First-principles data

Compound, System, Method, Remark, Result
amorphous InGaZnO4 with one O atom replaced by Cl, "charge +1, as a chloride ion, with Cl bonded to Ga at 2.24 Å, In at 2.52 Å, In at 2.89 Å", DFT (r2SCAN), a learned potential made the glass, highest harmonic frequency from a partial Hessian of the defect atoms only 312 1/cm; Bader effective charge of that Cl -0.60 e
the reaction ScCp3(g) + 5/4 SiH3Cl(g) → ScSi(s) + 3 CpH(g) + 1/4 SiHCl3(g) + 1/2 HCl(g), -, RPBE//rev-vdW-DF2, "this method missed its lab check, putting depositions too far uphill", electronic energy of reaction 1.13 eV; reaction free energy at 200 °C with each gas at 1 bar 0.07 eV; reaction free energy at 300 °C with each gas at 1 bar -0.17 eV; reaction free energy at 400 °C with each gas at 1 bar -0.39 eV
wurtzite aluminum nitride, "Sc_Al–Li_Al, charge +1, spin 3/2, about Cs symmetry, nucleus: Al with 4 N at 1.87 to 1.89 Å, 3.81 Å from the atom with the most spin, mean of 2 alike", hybrid DFT (HSE06), the isotropic part lacks core polarization, isotropic ²⁷Al HFCC -8.66 MHz; ²⁷Al anisotropic hyperfine constant b (A∥ = a + 2b) 0.37 MHz
amorphous Ga-Zn mixed oxide with a molar Ga-to-Zn ratio of 5:1, H on metal at an O vacancy holding two H (charge +2), HSE06 on r²SCAN geometries, "such values missed their lab check, which had only other elements; a learned potential made the glass", "unsigned quadrupolar coupling C_Q of the ²H nucleus, average of 8 sites 0.086 MHz; smallest ²H NMR quadrupolar coupling magnitude C_Q in a set of 8 sites 0.068 MHz; max abs(C_Q) for ²H over 8 sites 0.108 MHz; site-to-site variation in the absolute ²H quadrupole coupling constant C_Q (1σ, 8 sites) 0.014 MHz"